At the DFT (r2SCAN) level, CoAlGe (space group P4/nmm) shows a density of states within about 0.4 eV of the Fermi level of 0.605 states/eV per atom.
According to DFT (r2SCAN), cobalt substituting for palladium (Co_Pd) (site 1 of 5) in NbPd14Zn (space group P4/mmm) (site fraction 1/28) has a density of states within about 0.4 eV of the Fermi level of 0.895 states/eV per atom, a spin polarisation near the Fermi level of -5.54 %, a net spin moment of the cell of 3.435 μB and a largest spin moment on one atom of 2.459 μB.
At the SCAN+rVV10 level, indium substituting for zinc (In_Zn) in ordered Mg0.75Zn0.25Pt (space group C2/m) (site fraction 1/4) (remark: doubtful) shows a density of states within about 0.4 eV of the Fermi level of 0.235 states/eV per atom.
At the LAK level, a neutral Hf-on-V antisite in HfVMn4 (space group F-43m) (24-atom cell) (remark: doubtful) shows a density of states within about 0.4 eV of the Fermi level of 0.889 states/eV per atom, a spin polarisation near the Fermi level of 6.49 %, a net spin moment of the cell of 22.32 μB and a largest spin moment on one atom of 2.479 μB.
According to hybrid DFT (HSE06), neutral antisite arsenic on the aluminum sublattice (As_Al) (4-fold site) in In3AlN2As2 (space group Pm) (32 atoms/cell) has a density of states within about 0.4 eV of the Fermi level of 0.046 states/eV per atom.
At the HSEsol level, lead substituting for titanium (Pb_Ti) (site 1 of 4) in HfZr2Ti4N7 (space group R3m) (dopant: Pb, 8.33%) shows a density of states within about 0.4 eV of the Fermi level of 0.235 states/eV per atom.
At the mBEEF level, RuCoNi2Si8 (space group I4/mmm) shows a density of states within about 0.4 eV of the Fermi level of 0.276 states/eV per atom.
According to DFT-LDA, Ti2SiGe3 (space group Pm) (remark: doubtful: the average over energy may be far from the value at the Fermi level itself, and can even change the other way) has a density of states within about 0.4 eV of the Fermi level of 0.364 states/eV per atom.